{"formula": "SiO2", "sg": "Fd-3m", "xc": "hybrid DFT (HSE06)", "calculated VBM–CBM gap [eV]": 7.17, "experimental value": "SiO2 (amorphous, fused silica): band gap 9.0 eV (298 K)"}
{"formula": "CdSnTeO6", "sg": "P312", "xc": "hybrid DFT (HSE06)", "calculated VBM–CBM gap [eV]": 3.24}